Simulation summary

Ni₅KAs₃ in Cmcm by DFT-r2SCAN -> mass density 6.87 g/cm³, cohesive energy per atom 4.00 eV/atom, N(E_F) 0.54 per eV per atom
K2MnCrO4 in I-4 by DFT-PBE -> mass density 3.18 g/cm³, ΔE vs. competing phases 73 meV per atom, cohesive energy per atom 4.50 eV/atom
Na₂KPS₄ in I4̄2m by r2SCAN+rVV10 -> mass density 2.08 g/cm³, ΔE vs. competing phases 14 meV per atom, cohesive energy per atom 3.47 eV/atom
IrNi₃Th₄ in Pmc2₁ by DFT-r2SCAN -> mass density 12.16 g/cm³, ΔE vs. competing phases 11 meV per atom, cohesive energy per atom 6.17 eV/atom, N(E_F) 0.78 per eV per atom
MnCoO₃ in Im3̄ by DFT-r2SCAN -> mass density 5.89 g/cm³, cohesive energy per atom 4.83 eV/atom
Ni₆CoMo in P6₃/mmc by DFT-r2SCAN -> mass density 9.41 g/cm³, ΔE vs. competing phases 119 meV per atom, cohesive energy per atom 4.70 eV/atom, N(E_F) 0.96 per eV per atom
Bi₂K in P6₃/mmc by DFT-PBE -> mass density 6.84 g/cm³, ΔE vs. competing phases 30 meV per atom, cohesive energy per atom 2.26 eV/atom, N(E_F) 0.51 per eV per atom
SnCsCl₃ in R3c by r2SCAN+rVV10 -> mass density 3.54 g/cm³, ΔE vs. competing phases 12 meV per atom, cohesive energy per atom 3.35 eV/atom [expt.: SnCsCl3 (monoclinic, P21/c): density = 3.46 g/cm³ (single crystal, X-ray density)]
SnMn₂KO₆ in Cmcm by DFT-PBE -> mass density 3.85 g/cm³, ΔE vs. competing phases 65 meV per atom, cohesive energy per atom 4.72 eV/atom
AcBaTeF₃ in P4/nmm by r2SCAN+rVV10 -> mass density 6.74 g/cm³, ΔE vs. competing phases 129 meV per atom, cohesive energy per atom 5.53 eV/atom
BaCa2Br6 in P-31m by DFT-PBE -> mass density 3.05 g/cm³, ΔE vs. competing phases 36 meV per atom, cohesive energy per atom 3.65 eV/atom
LuAsS in Pnma by DFT-r2SCAN -> mass density 7.94 g/cm³, ΔE vs. competing phases -10 meV per atom, cohesive energy per atom 5.06 eV/atom, N(E_F) 0.01 per eV per atom
GdRh3 in R-3m by DFT-r2SCAN -> mass density 11.20 g/cm³, ΔE vs. competing phases -6 meV per atom, cohesive energy per atom 5.64 eV/atom, N(E_F) 0.92 per eV per atom
ScTl₃F₆ in C2/m, ISPIN = 1 by DFT-r2SCAN -> mass density 7.07 g/cm³, cohesive energy per atom 4.40 eV/atom
FeRb₂Cl₆ in I4/mmm by DFT-PBE -> mass density 2.82 g/cm³, cohesive energy per atom 2.96 eV/atom
Fe₃GeO₆ in Cc by r2SCAN+U -> mass density 5.14 g/cm³, ΔE vs. competing phases 48 meV per atom